DFT results

compound, case, functional, remark, initial-state O 1s binding-energy shift (relative to its element's mean in the defect-free film) [eV], initial-state O 1s binding-energy shift (relative to the same atom without the defect) [eV]
low-density a-InGaZnO₄ model with ρ = 4.75 g·cm⁻³, "O atom (of a hydroxyl; neighbours Zn at 1.95 Å (which has 3 O), In at 2.13 Å (4 O); H at 0.974 Å; 0.97 Å from the defect) at an O vacancy holding two H (charge +2; as one H on metal and a hydroxyl; the missing O was bonded to 2 In and 1 Ga; nearest metals Ga at 1.7 Å, In at 2.0 Å, In at 2.3 Å, In at 3.6 Å and Zn at 4.6 Å)", DFT (r2SCAN), "not checked against measurements; a learned potential made the glass; without the cell's charged background, about 0.2 eV higher per unit of positive charge; with the core hole its sign may differ", 1.04, 1.31